| Formula | Symmetry | experiment | Functional | Theoretical energy gap [eV] |
|---|---|---|---|---|
| spinel Sn3N4 | Fd-3m | band gap 1.6 eV (γ, spinel, direct, approximate) | DFT (r2SCAN) | 0.92 |